DFT results

B3LYP-D4/C-PCM predicts that the second transition state in the aqueous cleavage of the Si-H bond of SiH-H on an edge of a ten-atom cage cut from silicon and capped with H, as on a (100) face (a cluster model of silicon) by HF2⁻ with NH4⁺ (3 further explicit waters, etchant at 1 mol/L, its parts already together, associative path; at this point: Si-H breaks and H transfer) has a Si-H distance (bond to the leaving group) of 1.875 Å and a magnitude of the imaginary frequency of 330 cm-1.
hybrid DFT (HSE06) gives polar orthorhombic (Pca21) Hf0.5Zr0.5O2 with Al on 3.12% of the cation sites and P on 3.12% of the cation sites (stress-free, one quasi-random Hf15Zr15AlPO64 cell, single domain, axis 1 the long one and 3 along the polarization as counted from fluorite) (remark: not checked against measurements) a piezoelectric constant d33,f of a clamped film (along c) of -4.48 pm/V.